Simulation summary

HgInAuAg₅Mg₄ [P2/m] by r²SCAN+SOC (remark: doubtful: it includes the strain energy of another functional's geometry) → formation energy referenced to the P2/m phases of Mg₄Ag₆InHg and Mg₄Au₆InHg -3.083 meV atom⁻¹